First-principles data

HISS predicts that a Si dangling bond (backed by one Ge, one O and one Si) with added O near the interface of HfO2/SiO2 on Si0.75Ge0.25(001) strained to Si (0.6 Å into the Si0.75Ge0.25 from interface 1, the upper (001) face of Si0.75Ge0.25 against SiO2) (remark: one site in one model; the site was built around H, so may be tight; a lower structure may be missing; the passivant also bonds to other atoms; not checked against measurements) has a ΔE_rxn for passivation at EF = (EC + EV)/2 of Si0.75Ge0.25 (molecular O2 reservoir, negative = exothermic) of -3.47 eV and a passivation reaction energy (negative if exothermic) from H2O, releasing H2 (Fermi level at mid-gap of Si0.75Ge0.25) of -0.71 eV.